Computed values

hexagonal Y2RhGa3 (P63/mmc, hexagonal) was studied in vdW-DF-C09, where its calculated energy gap equals 0.00 eV. tetragonal SrNbIr(100) (P4/nmm, tetragonal) (6.8 Å thick) was studied in HSE06, where its calculated energy gap equals 0.00 eV. Within PBEsol, rhombohedral Pb4SnS2Se3(11-20) (R-3m, rhombohedral) (4.2 Å thick) is found to have a calculated energy gap of 1.37 eV. monoclinic NbMo3S8 (Cm, monoclinic) was studied in rev-vdW-DF2, where its calculated energy gap equals 0.00 eV. Within HISS, rhombohedral Hg2Zn3Se2Te3(11-20) (R3m, rhombohedral) (6.5 Å thick) is found to have a calculated energy gap of 2.18 eV. Within N12-SX, orthorhombic Ti4N (Cmmm, orthorhombic) is found to have a calculated energy gap of 0.00 eV. The (110) surface of TiNb2Sn (F-43m) (4.6 Å film) was studied in r2SCAN, where its calculated energy gap equals 0.00 eV. hexagonal AgF(10-10) (P63/mmc, hexagonal) (10.6 Å thick) was studied in HSE06 (remark: doubtful), where its calculated energy gap equals 1.17 eV. Experimentally, bulk AgF (Fm-3m) has a band gap of 2.8 eV.